Task: estimate the Boltzmann equation in r2SCAN, with In's mass set to 69.7 result for spinel In$_{2}$ZnO$_{4}$ (space group Fd$\bar{3}$m) (temperature: 300, mass of: In, mass: 69.7).
Answer: r2SCAN Boltzmann-transport lattice thermal conductivity κ$_{lat}$ at room temperature, averaged over x, y and z, with the mass of one element artificially changed 18.26 W/mK, lattice thermal conductivity along the most conductive direction at room temperature (BTE, r2SCAN, atomic mass of one element changed) 18.26 W/mK, smallest principal component of the lattice thermal conductivity tensor at room temperature from the Boltzmann transport equation with r²SCAN and a modified mass for one element 18.26 W/mK, lattice thermal conductivity anisotropy κ$_{max}$/κ$_{min}$ at room temperature with one element's mass changed (BTE, r2SCAN) 1.00, r2SCAN BTE isotope-pure κ$_{ph}$ at room temperature, averaged over directions, with one element assigned a different mass 18.45 W/mK and average phonon linewidth-to-frequency ratio at room temperature from the r2SCAN Boltzmann transport equation with the mass of one element modified 1.46 %